Simulation summary

compound; case; theory; remark; nuclear quadrupole coupling constant C_Q of ¹⁷O [MHz]; electric field gradient asymmetry parameter
low-density amorphous InGaZnO4 (5.53 g/cm³); "O atom (bonded to 2 Ga and 1 Zn; 2.84 Å from the defect) at an O vacancy (charge +2; the missing O was bonded to 2 In and 1 Ga; nearest metals In at 2.1 Å, In at 2.5 Å, Ga at 2.6 Å, Ga at 3.2 Å and Zn at 3.6 Å)"; DFT (r2SCAN); "such values missed their lab check; a learned potential made the glass; includes a lasting rearrangement of the glass"; 3.86; 0.44
non-crystalline In–Ga–Zn oxide with [In]:[Ga]:[Zn] = 4:2:3; "O atom (bonded to 2 In, 1 Ga and 1 Zn; 3.38 Å from the defect) at an O vacancy holding one H (charge +1; as H on metal; the missing O was bonded to 3 In; nearest metals In at 2.1 Å, In at 2.2 Å, In at 2.4 Å, In at 3.1 Å and In at 3.2 Å)"; DFT (r2SCAN); "such values missed their lab check; a learned potential made the glass; the sign means little, as η is near 1"; -2.16; 0.99